Q: What does r2SCAN give for Ba$_3$Al$_{10}$GeO$_{20}$ [C2/m, monoclinic]?
A: The band gap pressure coefficient is 48.6 meV/GPa, the calculated ∂E$_g$/∂(ln V) is -6.59 eV, the calculated derivative of the smallest direct gap with respect to ln V is -6.10 eV and the inverse volume compressibility is 136 GPa.

Q: What does r2SCAN+rVV10 give for the yttrium bromide YBr$_3$ [R$\bar{3}$, rhombohedral]?
A: The band gap pressure coefficient is -307 meV/GPa, the calculated ∂E$_g$/∂(ln V) is 3.74 eV, the calculated derivative of the smallest direct gap with respect to ln V is 2.43 eV and the inverse volume compressibility is 12.2 GPa.